Calculated properties

Within r2SCAN, the (101̄0) surface plane of hexagonal ZrOsAs in P6̄2m (11.3 Å film) is found to have a ⟨dNN⟩ of 2.569 Å, a geometric slab thickness excluding atomic radii of 9.985 Å and a separation of the closest pair of atoms of 2.456 Å.

Within PBEsol, a (001)-oriented film of YCoAl₂ (about 14 Å thick, with Ga for the outermost Al) is found to have a ⟨dNN⟩ of 2.483 Å, a thickness excluding van der Waals radii of 12.85 Å and a first-neighbor distance from a substitutional site to the film's host atoms of 2.363 Å.

Within PBEsol, a (110) film of Nb4Mo (about 10 Å thick ({310} on the underlying cubic axes), with Ta for the outermost Nb) is found to have a ⟨dNN⟩ of 2.697 Å, a thickness excluding van der Waals radii of 8.773 Å and a first-neighbor distance from a substitutional site to the film's host atoms of 2.578 Å.

Within PBEsol, a (110) film of CsSnS3 (about 7 Å thick, with Se for the outermost S) is found to have a ⟨dNN⟩ of 2.551 Å, a thickness excluding van der Waals radii of 6.486 Å and a first-neighbor distance from a substitutional site to the film's host atoms of 2.543 Å.

Within HSE06, the (001) surface plane of monoclinic Tl₂HgBr₄ in C2/m (7.4 Å film) is found to have a ⟨dNN⟩ of 2.818 Å, a geometric slab thickness excluding atomic radii of 4.647 Å and a separation of the closest pair of atoms of 2.482 Å.

Within PBEsol, the (110) surface plane of B2 GdCu (14.6 Å film) is found to have a ⟨dNN⟩ of 2.839 Å, a geometric slab thickness excluding atomic radii of 12.39 Å and a separation of the closest pair of atoms of 2.791 Å.

Within PBEsol, a (100)-oriented film of Sr₂Pd₂Ga (about 10 Å thick (on the ordered crystal's own axes), with Ba for the outermost Sr) is found to have a ⟨dNN⟩ of 2.705 Å, a thickness excluding van der Waals radii of 8.662 Å and a first-neighbor distance from a substitutional site to the film's host atoms of 3.029 Å.

Within PBEsol, the (010) surface plane of monoclinic Bi₃SbTe₂ in C2/c (20.9 Å film) is found to have a ⟨dNN⟩ of 3.056 Å, a geometric slab thickness excluding atomic radii of 18.96 Å and a separation of the closest pair of atoms of 2.993 Å.

Within r2SCAN, the (010) surface plane of monoclinic HfPdSi in P2₁/m (7.8 Å film) is found to have a ⟨dNN⟩ of 2.535 Å, a geometric slab thickness excluding atomic radii of 6.121 Å and a separation of the closest pair of atoms of 2.419 Å.

The (010) surface plane of monoclinic KCN in Cc (6.5 Å film) was studied in PBEsol, where its ⟨dNN⟩ equals 1.700 Å, its geometric slab thickness excluding atomic radii equals 4.743 Å and its separation of the closest pair of atoms equals 1.175 Å.

Within PBEsol, the (100) surface plane of monoclinic RhAg₂F₈ in C2/m (4.8 Å film) is found to have a ⟨dNN⟩ of 1.988 Å, a geometric slab thickness excluding atomic radii of 2.723 Å and a separation of the closest pair of atoms of 1.828 Å.

The (100) surface plane of tetragonal EuCoGe₃ in I4mm (4.2 Å film) was studied in PBEsol, where its ⟨dNN⟩ equals 2.484 Å, its geometric slab thickness excluding atomic radii equals 2.648 Å and its separation of the closest pair of atoms equals 2.325 Å.

The (110) surface plane of monoclinic Mn₃Fe₄ in C2/m (11.4 Å film) was studied in PBEsol (remark: doubtful), where its ⟨dNN⟩ equals 2.349 Å, its geometric slab thickness excluding atomic radii equals 10.71 Å and its separation of the closest pair of atoms equals 2.288 Å.

The (001) surface of Rb2SrSnTe4 in I-42m (19.9 Å film) was studied in HSE06, where its ⟨dNN⟩ equals 3.045 Å, its geometric slab thickness excluding atomic radii equals 19.34 Å and its separation of the closest pair of atoms equals 2.752 Å.

The (112̄0) surface plane of trigonal Sr₂NiCu₃Si₂ in P3m1 (6.1 Å film) was studied in r2SCAN, where its ⟨dNN⟩ equals 2.501 Å, its geometric slab thickness excluding atomic radii equals 4.961 Å and its separation of the closest pair of atoms equals 2.239 Å.

The (112̄0) surface plane of hexagonal Na₂TaVSe₄ in P6̄m2 (3.5 Å film) was studied in r2SCAN, where its ⟨dNN⟩ equals 2.600 Å, its geometric slab thickness excluding atomic radii equals 2.132 Å and its separation of the closest pair of atoms equals 2.451 Å.

A (001)-oriented film of La₃RhSe₂ (about 9 Å thick (on the ordered crystal's own axes), with Te for the outermost Se) was studied in PBEsol, where its ⟨dNN⟩ equals 2.875 Å, its thickness excluding van der Waals radii equals 7.046 Å and its first-neighbor distance from a substitutional site to the film's host atoms equals 3.137 Å.

The (110) surface plane of monoclinic BiAlTe₃ in P2₁/m (11.1 Å film) was studied in HSE06, where its ⟨dNN⟩ equals 2.700 Å, its geometric slab thickness excluding atomic radii equals 10.81 Å and its separation of the closest pair of atoms equals 2.507 Å.

The (112̄0) surface plane of trigonal ordered LiBa₀.₅Sr₀.₅Sb in P3̄m1 (4.8 Å film) was studied in HSE06, where its ⟨dNN⟩ equals 2.893 Å, its geometric slab thickness excluding atomic radii equals 2.798 Å and its separation of the closest pair of atoms equals 2.729 Å.

A (010)-oriented film of TiIr (about 8 Å thick ({110} on the underlying tetragonal axes), with Ni for the outermost Ir) was studied in PBEsol, where its ⟨dNN⟩ equals 2.515 Å, its thickness excluding van der Waals radii equals 6.009 Å and its first-neighbor distance from a substitutional site to the film's host atoms equals 2.448 Å.

Within r2SCAN, the (11-20) surface of Ti3InS6 in R-3 (8.7 Å film) is found to have a ⟨dNN⟩ of 2.396 Å, a geometric slab thickness excluding atomic radii of 8.446 Å and a separation of the closest pair of atoms of 2.289 Å.

Within r2SCAN, the (010) surface plane of monoclinic InGeTe₃ in P2₁/m (6.4 Å film) is found to have a ⟨dNN⟩ of 2.727 Å, a geometric slab thickness excluding atomic radii of 5.317 Å and a separation of the closest pair of atoms of 2.681 Å.

The (111) surface plane of cubic La₆CSb₂ in Fm3̄m (11.5 Å film) was studied in r2SCAN, where its ⟨dNN⟩ equals 2.749 Å, its geometric slab thickness excluding atomic radii equals 8.827 Å and its separation of the closest pair of atoms equals 2.463 Å.

The (112̄0) surface plane of trigonal BaIrGaO₆ in P312 (5.2 Å film) was studied in r2SCAN, where its ⟨dNN⟩ equals 1.874 Å, its geometric slab thickness excluding atomic radii equals 6.325 Å and its separation of the closest pair of atoms equals 1.680 Å.

The (112̄0) surface plane of hexagonal GdGa₂ in P6/mmm (4.2 Å film) was studied in PBEsol, where its ⟨dNN⟩ equals 2.710 Å, its geometric slab thickness excluding atomic radii equals 2.299 Å and its separation of the closest pair of atoms equals 2.526 Å.

The (010) surface plane of monoclinic Zr₂NiCu in P2₁/m (8.3 Å film) was studied in r2SCAN, where its ⟨dNN⟩ equals 2.556 Å, its geometric slab thickness excluding atomic radii equals 6.350 Å and its separation of the closest pair of atoms equals 2.515 Å.

The (001) surface plane of tetragonal Co₈In in I4/mmm (3.6 Å film) was studied in PBEsol, where its ⟨dNN⟩ equals 2.363 Å, its geometric slab thickness excluding atomic radii equals 3.024 Å and its separation of the closest pair of atoms equals 2.313 Å.

The (001) surface plane of orthorhombic Nb₆Mo₅Co in Immm (20.2 Å film) was studied in r2SCAN, where its ⟨dNN⟩ equals 2.719 Å, its geometric slab thickness excluding atomic radii equals 18.02 Å and its separation of the closest pair of atoms equals 2.659 Å.

The (001) surface of Zr5Se4 in I4/m (5.4 Å film) was studied in r2SCAN, where its ⟨dNN⟩ equals 2.692 Å, its geometric slab thickness excluding atomic radii equals 3.775 Å and its separation of the closest pair of atoms equals 2.658 Å.

The (100) surface plane of tetragonal ordered Mg₀.₄Zn₀.₆S in I4̄m2 (7.7 Å film) was studied in HSE06, where its ⟨dNN⟩ equals 2.320 Å, its geometric slab thickness excluding atomic radii equals 6.337 Å and its separation of the closest pair of atoms equals 2.277 Å.

Within PBEsol, the (101) surface plane of tetragonal PdIn₄ in P4/nbm (6.4 Å film) is found to have a ⟨dNN⟩ of 2.706 Å, a geometric slab thickness excluding atomic radii of 5.026 Å and a separation of the closest pair of atoms of 2.665 Å.

Within r2SCAN, the (110) surface plane of tetragonal NbW₅Mo₄ in P4/mmm (4.5 Å film) is found to have a ⟨dNN⟩ of 2.563 Å, a geometric slab thickness excluding atomic radii of 2.352 Å and a separation of the closest pair of atoms of 2.534 Å.